First-principles data

amorphous Ga2O3 (a-Ga2O3), O atom (bonded to 3 Ga; 3.69 Å from the defect) (the higher in shift of 2 such) at interstitial H (charge -1; as H on metal; nearest metals Ga at 1.5 Å, Ga at 2.6 Å, Ga at 3.4 Å, Ga at 3.4 Å and Ga at 3.5 Å) by r²SCAN (remark: not checked against measurements; a learned potential made the glass; usually not the lowest form at this charge; without the cell's charged background, about 0.2 eV higher per unit of positive charge; with the core hole its sign may differ) -> O 1s binding energy shift without final-state effects, relative to the O average in the defect-free film -0.11 eV, O 1s binding energy shift without final-state effects, relative to the same atom in the absence of the defect -0.03 eV
amorphous Ga-Zn oxide (Ga:Zn = 2:1), O vacancy (charge 0) by r²SCAN (remark: not checked against measurements; a learned potential made the glass; with the core hole its sign may differ; some sites include a lasting rearrangement of the glass) -> initial-state ΔEB(O 1s) (mean for the defect's O neighbors within 4 Å, referenced to the same atoms in the defect-free cell, averaged over 32 sites) -0.03 eV, initial-state O 1s binding energy shift (averaged over O atoms within 4 Å of the defect, relative to the same atoms in the defect-free structure, minimum of 32 sites) -0.34 eV, defect-induced change in the average initial-state 1s binding energy of the same oxygen atoms within 4 Å of the defect (maximum across 32 sites) 0.16 eV, spread (1σ) of the initial-state O 1s BE shift among 32 sites, each the average over O atoms within 4 Å of the defect, relative to the same atoms in the defect-free structure 0.11 eV
a-In-Zn-O (cation ratio In:Zn = 2:1), O atom (bonded to 3 In and 2 Zn; to 3 In and 1 Zn without the defect; 2.79 Å from the defect) at an O vacancy holding one H (charge +1; as H on metal; the missing O was bonded to 2 In and 2 Zn; nearest metals Zn at 2.2 Å, Zn at 2.3 Å, In at 2.3 Å, In at 2.6 Å and In at 3.0 Å) by r²SCAN (remark: not checked against measurements; a learned potential made the glass; without the cell's charged background, about 0.2 eV higher per unit of positive charge; with the core hole its sign may differ) -> O 1s binding energy shift without final-state effects, relative to the O average in the defect-free film 0.29 eV, O 1s binding energy shift without final-state effects, relative to the same atom in the absence of the defect 0.18 eV
amorphous phase of In-Ga-Zn-O with 3:1:1 cation stoichiometry, O atom (neighbours Zn at 1.84 Å (which has 4 O), Ga at 1.87 Å (4 O), In at 2.16 Å (6 O); 2.16 Å from the defect) at an O vacancy (charge +2; the missing O was bonded to 1 In, 1 Ga and 1 Zn; nearest metals In at 2.1 Å, Ga at 2.1 Å, Zn at 2.4 Å, In at 3.2 Å and Ga at 3.3 Å) by r²SCAN (remark: not checked against measurements; a learned potential made the glass; without the cell's charged background, about 0.2 eV higher per unit of positive charge; with the core hole its sign may differ) -> O 1s binding energy shift without final-state effects, relative to the O average in the defect-free film 0.17 eV, O 1s binding energy shift without final-state effects, relative to the same atom in the absence of the defect 1.15 eV
a-In-Ga-O (cation ratio In:Ga = 1:2), O atom (bonded to 2 In and 1 Ga; 2.88 Å from the defect) at an O vacancy (charge 0; the missing O was bonded to 2 In and 1 Ga; nearest metals In at 1.6 Å, Ga at 1.8 Å, In at 2.7 Å, Ga at 3.0 Å and Ga at 3.3 Å) by r²SCAN (remark: not checked against measurements; a learned potential made the glass; with the core hole its sign may differ) -> O 1s binding energy shift without final-state effects, relative to the O average in the defect-free film 0.13 eV, O 1s binding energy shift without final-state effects, relative to the same atom in the absence of the defect 0.26 eV
a-In-Ga-O (cation ratio In:Ga = 2:1), O atom (bonded to 2 In and 2 Ga; to 1 In and 2 Ga without the defect; 3.10 Å from the defect) at interstitial H (charge -1; as a hydroxyl; nearest metals In at 2.1 Å, In at 2.4 Å, In at 2.4 Å, In at 2.7 Å and In at 2.8 Å) by r²SCAN (remark: not checked against measurements; a learned potential made the glass; the structure isn't a minimum in HSE06; it may ionize in a larger cell; metals trap two of the electrons, and in HSE06 such forms are almost never as stable as charge +1; without the cell's charged background, about 0.2 eV higher per unit of positive charge; with the core hole its sign may differ) -> O 1s binding energy shift without final-state effects, relative to the O average in the defect-free film -0.10 eV, O 1s binding energy shift without final-state effects, relative to the same atom in the absence of the defect -0.02 eV
amorphous phase of In-Ga-Zn-O with 1:4:1 cation stoichiometry, O atom (of a hydroxyl; neighbours Ga at 2.03 Å (which has 5 O), In at 2.22 Å (6 O), In at 2.23 Å (5 O); H at 0.963 Å; 0.96 Å from the defect) at interstitial H (charge +1; as a hydroxyl; nearest metals Zn at 2.4 Å, Ga at 2.5 Å, Ga at 2.5 Å, In at 2.7 Å and In at 2.8 Å) by r²SCAN (remark: not checked against measurements; a learned potential made the glass; without the cell's charged background, about 0.2 eV higher per unit of positive charge; with the core hole its sign may differ) -> O 1s binding energy shift without final-state effects, relative to the O average in the defect-free film 1.17 eV, O 1s binding energy shift without final-state effects, relative to the same atom in the absence of the defect 1.76 eV
amorphous phase of In-Ga-Zn-O with 3:2:1 cation stoichiometry, O atom (bonded to 1 In and 2 Ga; 2.78 Å from the defect) at interstitial H (charge -1; as H on metal; nearest metals Ga at 1.5 Å, In at 2.3 Å, Ga at 3.4 Å, Ga at 3.7 Å and Zn at 3.8 Å) by r²SCAN (remark: not checked against measurements; a learned potential made the glass; usually not the lowest form at this charge; includes a lasting rearrangement of the glass; without the cell's charged background, about 0.2 eV higher per unit of positive charge; with the core hole its sign may differ) -> O 1s binding energy shift without final-state effects, relative to the O average in the defect-free film 0.14 eV, O 1s binding energy shift without final-state effects, relative to the same atom in the absence of the defect -0.12 eV
bilayer of a-Al2O3 on top of a-InGaZnO4, model's only O atom bonded to two Al and two In in the amorphous Al2O3 in a stack by PBEsol on HSE06 geometries (remark: atoms' shifts narrowly missed their lab check; one small model of the interface) -> initial-state O 1s chemical shift referenced to the mean peak position inside the amorphous Al2O3 layer 0.72 eV
amorphous phase of In-Ga-Zn-O with 3:1:2 cation stoichiometry, O atom (bonded to 1 In, 1 Ga and 1 Zn; 2.69 Å from the defect) at an O vacancy holding one H (charge -1; as H on metal; the missing O was bonded to 3 In and 1 Ga; nearest metals In at 2.0 Å, Ga at 2.1 Å, In at 2.2 Å, In at 2.2 Å and Zn at 3.3 Å) by r²SCAN (remark: not checked against measurements; a learned potential made the glass; it may ionize in a larger cell; metals trap two of the electrons, and in HSE06 such forms are almost never as stable as charge +1; without the cell's charged background, about 0.2 eV higher per unit of positive charge; with the core hole its sign may differ) -> O 1s binding energy shift without final-state effects, relative to the O average in the defect-free film 0.02 eV, O 1s binding energy shift without final-state effects, relative to the same atom in the absence of the defect 0.30 eV
a-Ga-Zn-O (cation ratio Ga:Zn = 5:1), O atom (bonded to 2 Ga and 1 Zn; 3.08 Å from the defect) at interstitial H (charge -1; as H on metal; nearest metals Ga at 1.5 Å, Ga at 2.4 Å, Ga at 2.6 Å, Ga at 3.0 Å and Ga at 3.1 Å) by r²SCAN (remark: not checked against measurements; a learned potential made the glass; usually not the lowest form at this charge; without the cell's charged background, about 0.2 eV higher per unit of positive charge; with the core hole its sign may differ) -> O 1s binding energy shift without final-state effects, relative to the O average in the defect-free film -0.01 eV, O 1s binding energy shift without final-state effects, relative to the same atom in the absence of the defect -0.11 eV
amorphous In-Ga oxide (In:Ga = 3:1), O atom (bonded to 4 In; 3.01 Å from the defect) at an O vacancy holding one H (charge -1; as H on metal; the missing O was bonded to 4 In; nearest metals In at 1.7 Å, In at 2.3 Å, In at 2.4 Å, In at 2.7 Å and In at 3.2 Å) by r²SCAN (remark: not checked against measurements; a learned potential made the glass; it may ionize in a larger cell; metals trap two of the electrons, and in HSE06 such forms are almost never as stable as charge +1; without the cell's charged background, about 0.2 eV higher per unit of positive charge; with the core hole its sign may differ) -> O 1s binding energy shift without final-state effects, relative to the O average in the defect-free film -0.05 eV, O 1s binding energy shift without final-state effects, relative to the same atom in the absence of the defect -0.29 eV
a-Ga-Zn-O (cation ratio Ga:Zn = 1:1), O atom (bonded to 2 Ga and 2 Zn; to 1 Ga and 3 Zn without the defect; 3.33 Å from the defect) at interstitial H (charge +1; as a hydroxyl; nearest metals Zn at 2.5 Å, Ga at 2.5 Å, Ga at 2.5 Å, Ga at 2.6 Å and Zn at 2.8 Å) by r²SCAN (remark: not checked against measurements; a learned potential made the glass; includes a lasting rearrangement of the glass; without the cell's charged background, about 0.2 eV higher per unit of positive charge; with the core hole its sign may differ) -> O 1s binding energy shift without final-state effects, relative to the O average in the defect-free film -0.38 eV, O 1s binding energy shift without final-state effects, relative to the same atom in the absence of the defect 0.20 eV
amorphous In-Ga-Zn oxide (In:Ga:Zn = 1:2:1), O atom (bonded to 1 In, 1 Ga and 1 Zn; 3.44 Å from the defect) at an O vacancy (charge 0; the missing O was bonded to 1 In and 2 Zn; nearest metals Zn at 1.6 Å, In at 1.6 Å, Zn at 1.9 Å, Ga at 3.4 Å and Ga at 3.6 Å) by r²SCAN (remark: not checked against measurements; a learned potential made the glass; with the core hole its sign may differ) -> O 1s binding energy shift without final-state effects, relative to the O average in the defect-free film -0.60 eV, O 1s binding energy shift without final-state effects, relative to the same atom in the absence of the defect 0.07 eV
a-Ga-Zn-O (cation ratio Ga:Zn = 1:5), O atom (bonded to 1 Ga and 3 Zn; 2.75 Å from the defect) at an O vacancy (charge 0; the missing O was bonded to 1 Ga and 2 Zn; nearest metals Ga at 1.5 Å, Zn at 1.5 Å, Zn at 2.2 Å, Zn at 3.2 Å and Zn at 3.6 Å) by r²SCAN (remark: not checked against measurements; a learned potential made the glass; with the core hole its sign may differ) -> O 1s binding energy shift without final-state effects, relative to the O average in the defect-free film 0.19 eV, O 1s binding energy shift without final-state effects, relative to the same atom in the absence of the defect -0.04 eV
amorphous In-Ga oxide (In:Ga = 1:5), O atom (bonded to 2 Ga; 3.01 Å from the defect) at interstitial H (charge -1; as H on metal; nearest metals Ga at 1.9 Å, In at 1.9 Å, Ga at 3.0 Å, Ga at 3.2 Å and Ga at 3.5 Å) by r²SCAN (remark: not checked against measurements; a learned potential made the glass; usually not the lowest form at this charge; without the cell's charged background, about 0.2 eV higher per unit of positive charge; with the core hole its sign may differ) -> O 1s binding energy shift without final-state effects, relative to the O average in the defect-free film -1.03 eV, O 1s binding energy shift without final-state effects, relative to the same atom in the absence of the defect 0.00 eV